Computed values

orthorhombic Ba2In (space group Pnma) | DFT (r2SCAN) | nearest-neighbour bond length d(Ba–In): 3.55 angstrom
monoclinic Pd2Sn2Sr (space group P2_1/m) | DFT (r2SCAN) | L* (CIELAB colour): 85 | CIE a*: -3 | CIE b*: 18 | CIELAB chroma C*: 18
rhombohedral Ga3SeTe4Y8 (space group R-3m) | r2SCAN+rVV10 | ε2^inter(3 eV): 8.7 | ε2^inter(5 eV): 8.9
chalcopyrite lithium selenoindate | r2SCAN+rVV10 | energy separation between the two highest valence bands: 0.01 eV
Ba3Al2(HPO3)6 (space group R-3) | DFT (r2SCAN) | enthalpy of formation: -2.38 eV atom⁻¹
monoclinic Fe2Pd6V (space group C2/m) | DFT (r2SCAN) | plasma energy: 3.73 eV | square root of the mean-square Fermi velocity: 3.17 ×10⁵ m/s | ρλ: 14.6 ×10⁻¹⁶ Ω m² | smallest principal plasma frequency: 3.38 eV | maximum plasma energy ħω_p: 4.07 eV | ρλ product along the best axis: 13.2 ×10⁻¹⁶ Ω m²
tetragonal F2H2K2Mg (space group I4/mmm) | r2SCAN shifted to the HSE06 gap | refractive index extrapolated to infinite wavelength: 1.53 | ion-clamped dielectric constant: 2.35 | RI at 589 nm: 1.55 | double refraction at long wavelengths: 0.039 | optical anisotropy Δn (589 nm): 0.045 | constringence: 45
tetragonal Al4CoSc5 (space group P4/mmm) | DFT (r2SCAN) | elastic shear modulus: 46.7 GPa | Young's modulus: 118 GPa | Poisson's ratio ν: 0.27 | calculated density: 3.51 g/cm3 | K: 83.6 GPa | universal elastic anisotropy index: 5.4
ZrRhPdZn (space group I-4m2) | DFT (r2SCAN) (remark: metallic, and in good metals electrons carry most of the heat) | ratio of bulk modulus to shear modulus: 2.85 | longitudinal acoustic velocity: 5.14 km/s | sound velocity vT (shear mode): 2.51 km/s | mean sound velocity vm: 2.82 km/s | Debye temperature: 336 K | minimum lattice thermal conductivity: 0.90 W m-1 K-1
monoclinic F4H6N2Si (space group P2_1/c) | r2SCAN+rVV10 | nearest-neighbour bond length d(N–H): 1.02 angstrom | nearest-neighbour bond length d(Si–F): 1.68 angstrom
monoclinic BiCa4Ir (space group C2/c) | DFT (r2SCAN) | calculated band gap with SOC: 0.00 eV
tetragonal Fr4NpO5 (space group I4) | r2SCAN+rVV10 shifted to the HSE06 gap | ordinary refractive index at 589 nm: 1.93 | refractive index n in the crystallographic c direction at λ = 589 nm: 1.84
alpha-diuranium trinitride | DFT (r2SCAN) | U 6d projected DOS at the Fermi level (states/eV per U atom): 0.070 | U 5f projected DOS at the Fermi level (states/eV per U atom): 1.74 | N 2p projected DOS at the Fermi level (states/eV per N atom): 0.022
trigonal Mg6Pd2Zn (space group P-3m1) | DFT (r2SCAN) | elastic modulus c11: 123 GPa | elastic modulus c12: 49.8 GPa | elastic modulus c13: 31.7 GPa | elastic modulus c33: 117 GPa | elastic modulus c44: 26.4 GPa | elastic modulus c14: -14.8 GPa
monoclinic K3S6TiY2 (space group C2/m) | DFT (r2SCAN) | separation of the two highest valence bands in the VBM spin channel: 1.33 eV
orthorhombic FeRbS3U (space group Cmcm) | DFT (r2SCAN) | electric field gradient (EFG) Vzz at rubidium nuclei: -2.53 ×10²¹ V/m² | (Vxx − Vyy)/Vzz at the Rb site: 0.67 | modulus of the rubidium nuclear quadrupole coupling e²Qq/h: 8.17 MHz | highest zero-field quadrupole resonance frequency of the Rb nuclei: 4.38 MHz | electric field gradient (EFG) Vzz at iron nuclei: -1.81 ×10²¹ V/m² | (Vxx − Vyy)/Vzz at the Fe site: 0.83
monoclinic Pd3Si2Y2 (space group C2/m) | DFT (r2SCAN) | average interband dielectric loss factor ε″ over the 800–2500 nm band: 32
Y2Ag2Al3 (space group C2/m) | DFT (r2SCAN) | 4d orbital population per Y atom (occupied states): 2.1 | Y 4d-band center vs. EF (occupied states): -1.85 eV | 4d orbital population per Ag atom (occupied states): 9.7 | Ag 4d-band center vs. EF (occupied states): -5.57 eV | 3p orbital population per Al atom (occupied states): 2.5 | Al 3p-band center vs. EF (occupied states): -2.71 eV
ZnGa3As4 (space group I-42m) | DFT (r2SCAN) | ε1 at 633 nm: 5.0 | dielectric loss factor ε″ at 633 nm wavelength: 1.6
rhombohedral Au3FrRb2Sb2 (space group R-3m) | r2SCAN+rVV10 | energy separation between the two highest valence bands: 0.21 eV
orthorhombic BiMg6Pd5 (space group Immm) | DFT (r2SCAN) | ρλ along the worst axis: 16.4 ×10⁻¹⁶ Ω m²
MgIrIn (space group Pmmm) | DFT (r2SCAN) | ρλ along the worst axis: 15.9 ×10⁻¹⁶ Ω m²
orthorhombic AgLa2S5Sb (space group Cmc2_1) | DFT (r2SCAN) | antimony 5s band centre (filled states only, valence band top at zero): -8.42 eV | 5p orbital population per Sb atom (occupied states): 2.4 | 3p orbital population per S atom (occupied states): 4.7 | sulfur 3p band centre (filled states only, valence band top at zero): -3.04 eV
triclinic Br2PdS6 (space group P-1) | r2SCAN+rVV10 | average Bader charge of Pd: 0.46 e | average Bader charge of S: 0.05 e | average Bader charge of Br: -0.39 e